DD-PBE0 on HSE06 geometries predicts that the F–vacancy complex (F_i–V_Ge) in germanium-I (at the measured lattice, charge -1, spin 1, about Cs symmetry, nucleus: Ge with 4 Ge at 2.45 to 2.47 Å, 4.17 Å from the atom with the most spin, mean of 2 alike) (remark: the ground state is unsure; probably depends on the cell's size; the isotropic part lacks core polarization) has a ⁷³Ge isotropic HF parameter a of -7.18 MHz and a b(⁷³Ge) (hyperfine tensor with A∥ = a + 2b) of -0.88 MHz.